DFT results

1. hexagonal Co1 O2 Rb1 (P6_3/mmc): PBEsol enthalpy of formation -1.1 eV per atom
2. ReO3-type scandium fluoride: PBEsol static k value 8